First-principles data

| crystal | system | method | remark | co-adsorption energy of both molecules before reaction (negative if bound) [eV] |
|---|---|---|---|---|
| a-SiO2 with 4.1 Si-CH3 groups/nm² | etch step (*O)3Si(CH3) + HF(g) + NH3(g) → (*O)3SiF + CH4(g) + NH3(g) (HF replacing CH3, with NH3 as the proton's relay), at the Si that starts bonded to O at 1.62, O at 1.64, O at 1.67 and C at 1.85 Å, whose 1.85 Å bond breaks, 1.45 nm² cell | HSE06-D3(BJ)//r2SCAN+rVV10 with a CCSD(T) cluster correction | not checked against measurements; one patch of a glass that a learned potential made; one site of one small amorphous model | -0.95 |